Relaxed structures from a DFT study of the aqueous equilibrium [TiO(OH)4]²⁻ + C3H6O3 ⇌ [TiO(C3H4O3)(OH)2]²⁻ + 2 H2O; ligand, in any protonation state: L-lactate

They can include metastable forms and fragments. Learned potentials proposed many of the starting structures.

A dissolved species (3 C, 6 H, 6 O and 1 Ti atoms, charge -2, singlet), relaxed in B3LYP-D4 in a continuum of water:
16
pbc="F F F"
Ti -0.972 -0.667 -1.233
O -0.826 0.299 0.455
C 0.41 0.704 0.976
C 0.793 -0.095 2.226
C 1.486 0.554 -0.111
O 1.078 -0.032 -1.177
O 2.646 0.972 0.064
H 0.378 1.78 1.244
H 1.75 0.255 2.642
H 0.016 0.026 2.996
H 0.883 -1.166 1.985
O -0.707 -2.327 -1.041
O -0.839 -0.126 -3.098
O -2.895 -0.541 -1.226
H 0.061 0.009 -3.427
H -3.261 0.354 -1.275

A dissolved species (3 C, 6 H, 6 O and 1 Ti atoms, charge -2, singlet), relaxed in B3LYP-D4 in a continuum of water:
16
pbc="F F F"
Ti 0.671 -0.59 -1.59
O -0.82 -0.523 -0.336
C -1.047 0.568 0.512
C -1.196 0.131 1.971
C 0.098 1.581 0.347
O 0.991 1.231 -0.505
O 0.122 2.643 0.998
H -1.972 1.105 0.211
H -1.411 0.992 2.622
H -0.272 -0.357 2.322
H -2.026 -0.587 2.061
O 0.281 0.101 -3.085
O 0.41 -2.471 -1.915
O 2.594 -0.785 -1.368
H 0.516 -3.056 -1.15
H 3.063 0.016 -1.094

A dissolved species (3 C, 6 H, 6 O and 1 Ti atoms, charge -2, singlet), relaxed in B3LYP-D4 in a continuum of water:
16
pbc="F F F"
Ti 0.021 0.842 -1.44
O -0.098 -0.868 -0.516
C -0.31 -0.964 0.865
C 0.938 -1.461 1.602
C -0.743 0.41 1.403
O -0.677 1.357 0.541
O -1.116 0.553 2.583
H -1.144 -1.664 1.076
H 1.777 -0.761 1.454
H 1.232 -2.447 1.209
H 0.748 -1.561 2.682
O -0.033 -0.023 -3.158
O 1.566 1.515 -1.311
O -1.282 2.189 -1.969
H 0.709 0.114 -3.764
H -1.589 2.769 -1.258

A dissolved species (3 C, 6 H, 6 O and 1 Ti atoms, charge -2, singlet), relaxed in B3LYP-D4 in a continuum of water:
16
pbc="F F F"
Ti 1.276 0.902 0.804
O 0.378 -0.788 0.421
C -0.223 -1.061 -0.814
C -1.671 -1.529 -0.65
C -0.137 0.192 -1.702
O 0.454 1.188 -1.149
O -0.605 0.203 -2.856
H 0.341 -1.852 -1.352
H -1.7 -2.432 -0.021
H -2.122 -1.771 -1.624
H -2.275 -0.745 -0.165
O 1.346 0.505 2.692
O 2.918 0.873 0.395
O 0.613 2.719 1.036
H 0.49 0.442 3.142
H 0.917 3.155 1.845

A dissolved species (3 C, 8 H, 7 O and 1 Ti atoms, charge -2, singlet), relaxed in B3LYP-D4 in a continuum of water:
19
pbc="F F F"
Ti 1.033 -0.066 -0.79
O -0.806 -0.461 -0.505
C -1.64 0.24 0.374
C -2.282 -0.689 1.407
C -0.82 1.356 1.048
O 0.411 1.393 0.699
O -1.354 2.14 1.856
H -2.446 0.748 -0.194
H -1.509 -1.174 2.023
H -2.864 -1.47 0.894
H -2.961 -0.128 2.067
O 1.479 -1.386 -2.098
O 2.733 0.87 -0.558
O 1.536 -1.306 0.661
O 0.554 1.175 -2.235
H 1.782 -2.219 -1.708
H 3.381 0.586 -1.22
H 2.483 -1.309 0.857
H 1.289 1.702 -2.577

A dissolved species (3 C, 8 H, 7 O and 1 Ti atoms, charge -2, singlet), relaxed in B3LYP-D4 in a continuum of water:
19
pbc="F F F"
Ti -1.287 0.88 1.114
O 1.925 -0.665 0.653
C 1.669 -0.644 -0.742
C 0.808 -1.83 -1.192
C 1.017 0.673 -1.205
O 1.284 1.087 -2.354
O 0.219 1.269 -0.408
H 2.649 -0.705 -1.24
H 0.671 -1.819 -2.285
H 1.3 -2.774 -0.912
H -0.183 -1.794 -0.716
O -2.87 1.034 2.181
O -0.76 2.676 1.629
O -0.41 -0.35 1.894
O -2.306 0.226 -0.399
H 1.06 -0.578 1.141
H -3.023 0.353 2.851
H 0.03 2.992 1.168
H -1.793 -0.031 -1.178

A dissolved species (3 C, 6 H, 6 O and 1 Ti atoms, charge -2, singlet), relaxed in B3LYP-D4 in a continuum of water:
16
pbc="F F F"
Ti 1.665 0.276 0.152
O -0.094 -0.09 0.91
C -1.089 -0.792 0.217
C -2.426 -0.048 0.236
C -0.611 -1.053 -1.221
O 0.568 -0.613 -1.471
O -1.329 -1.651 -2.044
H -1.24 -1.795 0.67
H -2.325 0.935 -0.253
H -3.206 -0.623 -0.285
H -2.749 0.111 1.276
O 2.048 1.563 1.538
O 2.751 -0.986 0.445
O 2.281 1.428 -1.295
H 2.738 1.331 2.175
H 3.017 2.007 -1.05

A dissolved species (3 C, 8 H, 7 O and 1 Ti atoms, charge -2, singlet), relaxed in B3LYP-D4 in a continuum of water:
19
pbc="F F F"
Ti 1.011 -0.062 -0.894
O -0.825 -0.454 -0.553
C -1.632 0.242 0.356
C -2.229 -0.691 1.412
C -0.8 1.365 0.998
O 0.417 1.412 0.605
O -1.311 2.147 1.824
H -2.463 0.741 -0.185
H -1.43 -1.17 2
H -2.823 -1.477 0.92
H -2.888 -0.136 2.096
O 1.269 -1.462 -2.185
O 2.756 0.833 -0.844
O 1.634 -1.21 0.561
O 0.61 1.195 -2.318
H 1.478 -2.318 -1.784
H 3.293 0.651 -0.06
H 2.584 -1.343 0.679
H 1.35 1.736 -2.628

A dissolved species (3 C, 8 H, 7 O and 1 Ti atoms, charge -2, singlet), relaxed in B3LYP-D4 in a continuum of water:
19
pbc="F F F"
Ti 1.054 -0.148 -0.795
O -0.799 -0.497 -0.507
C -1.618 0.223 0.371
C -2.268 -0.69 1.414
C -0.782 1.332 1.032
O 0.448 1.346 0.683
O -1.303 2.133 1.833
H -2.421 0.736 -0.198
H -1.498 -1.181 2.03
H -2.862 -1.467 0.91
H -2.935 -0.116 2.074
O 1.307 -1.533 -2.103
O 2.841 0.642 -0.621
O 1.633 -1.325 0.647
O 0.691 1.14 -2.209
H 1.544 -2.386 -1.712
H 2.97 1.496 -1.057
H 2.575 -1.288 0.863
H 1.424 1.584 -2.656

A dissolved species with 12 outer waters (3 C, 30 H, 18 O and 1 Ti atoms, charge -2, singlet), relaxed in B3LYP-D4 in a continuum of water:
52
pbc="F F F"
Ti -0.113 0.377 0.296
O 0.264 -1.483 0.732
C 0.02 -2.025 2.005
C 1.322 -2.29 2.766
C -0.875 -1.048 2.772
O -1.07 0.072 2.193
O -1.356 -1.352 3.888
H -0.541 -2.975 1.91
H 1.877 -1.35 2.914
H 1.951 -2.981 2.185
H 1.12 -2.743 3.748
O 0.179 0.093 -1.552
O 1.172 1.366 0.797
O -1.72 1.442 -0.07
H 0.984 0.4 -2.017
H -2.259 1.699 0.692
O 3.644 0.115 0.55
H 2.767 0.553 0.65
H 3.528 -0.498 -0.205
O -2.072 2.078 -3.829
H -2.494 1.375 -3.287
H -1.569 2.6 -3.165
O 1.081 -3.08 -1.217
H 0.396 -2.891 -1.889
H 0.784 -2.524 -0.44
O -3.135 0.132 -2.042
H -2.571 -0.633 -2.273
H -2.66 0.571 -1.291
O -0.82 3.424 -1.695
H 0.159 3.324 -1.62
H -1.184 2.752 -1.059
O -1.256 -3.899 4.9
H -2.155 -4.046 5.228
H -1.276 -2.988 4.517
O -1.659 5.942 -1.026
H -1.355 5.034 -1.279
H -2.044 6.306 -1.837
O 2.594 0.774 -2.884
H 2.935 -0.096 -2.559
H 2.486 0.677 -3.842
O -1.098 -1.864 -2.737
H -0.574 -1.097 -2.351
H -0.997 -1.787 -3.697
O 3.286 -1.583 -1.708
H 2.496 -2.179 -1.584
H 4.013 -2.155 -1.997
O 1.914 3.011 -1.265
H 1.693 2.474 -0.462
H 2.219 2.334 -1.902
O -2.774 0.581 5.223
H -2.265 -0.116 4.74
H -2.994 0.177 6.076

A dissolved species with 12 outer waters (3 C, 30 H, 18 O and 1 Ti atoms, charge -2, singlet), relaxed in B3LYP-D4 in a continuum of water:
52
pbc="F F F"
Ti -0.055 0.727 -1.025
O -0.174 -1.172 -0.602
C -0.552 -1.663 0.66
C 0.476 -2.639 1.233
C -0.774 -0.463 1.585
O -0.528 0.666 1.056
O -1.184 -0.598 2.764
H -1.529 -2.182 0.585
H 1.453 -2.145 1.348
H 0.592 -3.498 0.555
H 0.151 -3.015 2.214
O -0.189 0.379 -2.89
O 1.532 1.353 -0.786
O -1.381 2.105 -1.045
H 0.598 0.058 -3.379
H -1.441 2.667 -0.241
O -2.027 1.966 3.498
H -1.559 2.229 4.305
H -1.692 1.058 3.297
O -2.583 -0.883 -3.173
H -1.68 -0.471 -3.161
H -3.072 -0.366 -2.492
O 2.235 -0.553 -3.993
H 2.511 -0.575 -4.921
H 2.82 0.109 -3.542
O 3.555 1.291 -2.505
H 4.312 0.926 -2.023
H 2.817 1.342 -1.83
O 1.63 -2.585 -2.102
H 1.871 -1.947 -2.803
H 0.97 -2.099 -1.548
O -1.324 3.704 1.34
H -0.339 3.648 1.282
H -1.561 3.097 2.076
O -3.719 0.748 -1.188
H -3.795 0.266 -0.35
H -2.885 1.285 -1.095
O 3.046 0.145 1.086
H 3.961 0.386 0.882
H 2.502 0.565 0.363
O -2.3 -3.398 -2.118
H -2.923 -3.954 -2.607
H -2.41 -2.494 -2.51
O -2.28 -2.932 3.682
H -1.874 -2.101 3.332
H -3.115 -2.645 4.081
O 1.435 3.419 1.071
H 1.483 2.737 0.357
H 1.666 2.91 1.88
O 2.061 1.64 3.164
H 2.479 1.049 2.487
H 2.788 1.906 3.747

A dissolved species with 12 outer waters (3 C, 32 H, 19 O and 1 Ti atoms, charge -2, singlet), relaxed in B3LYP-D4 in a continuum of water:
55
pbc="F F F"
Ti 0.329 0.142 -0.34
O -1.565 0.249 -0.091
C -2.188 0.863 1.006
C -2.992 -0.136 1.841
C -1.094 1.542 1.833
O 0.093 1.352 1.411
O -1.379 2.224 2.844
H -2.866 1.664 0.653
H -2.335 -0.925 2.236
H -3.767 -0.602 1.216
H -3.483 0.372 2.683
O 0.354 -1.052 -1.898
O 2.2 0.396 0.039
O 0.372 -1.52 0.761
O 0.384 1.61 -1.568
H 0.281 -1.981 -1.636
H 2.499 0.125 0.93
H 1.202 -2.026 0.694
H 1.185 1.776 -2.109
O 0.45 -1.13 3.391
H 0.324 -1.285 2.408
H 0.316 -1.997 3.8
O -3.121 -1.392 -1.585
H -2.621 -0.752 -1.017
H -2.715 -1.251 -2.467
O -1.534 -0.644 -3.826
H -0.807 -0.82 -3.177
H -1.69 0.321 -3.717
O 2.335 -0.819 -3.64
H 2.109 -1.245 -4.48
H 1.542 -0.941 -3.039
O -1.751 2.054 -3.096
H -1.502 2.731 -3.743
H -0.942 1.938 -2.516
O 2.987 -2.833 0.583
H 3.397 -2.371 -0.191
H 3.357 -3.728 0.592
O 3.139 -0.818 2.553
H 3.182 -1.601 1.963
H 2.255 -0.896 2.976
O 3.935 -1.131 -1.334
H 3.552 -1.202 -2.231
H 3.316 -0.496 -0.875
O -1.568 -3.264 -0.05
H -0.873 -2.631 0.269
H -2.137 -2.715 -0.629
O 0.696 3.261 4.31
H -0.047 2.885 3.778
H 0.269 3.649 5.088
O 2.644 1.873 -3.256
H 2.573 0.925 -3.526
H 2.412 2.379 -4.049
O -3.915 3.09 3.422
H -3.014 2.753 3.197
H -3.784 4.03 3.61

A dissolved species with 12 outer waters (3 C, 32 H, 19 O and 1 Ti atoms, charge -2, singlet), relaxed in B3LYP-D4 in a continuum of water:
55
pbc="F F F"
Ti 0.238 0.292 -0.36
O -1.666 0.498 -0.263
C -2.319 1.09 0.833
C -3.205 0.088 1.577
C -1.248 1.691 1.753
O -0.05 1.524 1.366
O -1.557 2.29 2.811
H -2.947 1.933 0.483
H -2.602 -0.751 1.957
H -3.972 -0.308 0.896
H -3.711 0.575 2.423
O 0.356 -0.773 -1.952
O 2.157 0.467 0.114
O 0.187 -1.261 0.787
O 0.427 1.924 -1.41
H 0.487 -1.734 -1.809
H 2.575 -0.409 0.004
H 0.93 -1.538 1.359
H 1.316 2.202 -1.676
O -3.017 -1.462 -1.608
H -2.64 -1.356 -2.504
H -2.59 -0.724 -1.104
O -1.373 2.202 -3.426
H -1.493 1.27 -3.699
H -0.711 2.139 -2.688
O 2.818 -0.398 -3.162
H 3.154 0.436 -2.767
H 1.896 -0.465 -2.811
O 0.843 -3.549 -1.494
H 0.754 -4.113 -2.276
H -0.026 -3.598 -1.017
O 2.725 0.758 2.762
H 2.471 0.772 1.802
H 2.018 1.242 3.242
O -1.429 -3.206 -0.041
H -0.866 -2.484 0.361
H -2.038 -2.711 -0.635
O -1.491 -0.621 -3.857
H -1.17 -1.039 -4.669
H -0.74 -0.691 -3.2
O 3.273 -2.126 -0.91
H 2.463 -2.666 -1.009
H 3.271 -1.57 -1.718
O 2.231 -1.944 2.681
H 2.459 -0.988 2.805
H 3.007 -2.327 2.243
O 0.804 2.198 4.304
H 0.59 1.729 5.125
H -0.054 2.266 3.819
O -4.055 3.352 3.23
H -4.119 3.45 4.191
H -3.173 2.932 3.081
O 3.449 1.908 -1.669
H 3.038 1.396 -0.908
H 4.324 2.187 -1.364
